Task: estimate the DFT-r2SCAN result for barium hexafluoroplumbate(IV) (BaPbF$_6$) (No. 148).
Answer: density 6.32 g/cm³, energy above competing phases -29 meV/atom and cohesive energy 4.23 eV/atom

Q: What does DFT-r2SCAN give for the (011) surface plane of NaSr$_{23}$MnW$_7$N$_{32}$ (No. 8) (without spin polarization)?
A: The surface energy is 0.6 J/m2.

Q: What does r2SCAN+rVV10 give for InSiAsO6 (P312)?
A: The density is 5.86 g/cm³, the energy above competing phases is 6 meV/atom and the cohesive energy is 5.19 eV/atom.

Q: What does DFT-r2SCAN give for the (51-3) surface of Na5Ta12N20 (C2/m)?
A: The work function is 3.0 eV.

Q: What does DFT-r2SCAN give for YbWO$_4$ (No. 60)?
A: The bulk modulus is 117 GPa.

Q: What does r2SCAN+rVV10 give for CaMg$_2$Mn$_2$(CN$_2$)$_5$ (No. 2)?
A: The largest atomic moment is 4.19 μB, the magnetisation is 0.00 T and the lead of parallel spins over the best other order is -28 meV per magnetic atom.

Task: estimate the DFT-r2SCAN result for CaCrTeO$_6$ (No. 163).
Answer: shear modulus 55 GPa and Young's modulus 142 GPa

Q: What does DFT-r2SCAN give for Sb$_4$B$_3$N$_3$ (No. 150)?
A: The density is 4.14 g/cm³ and the cohesive energy is 5.08 eV/atom.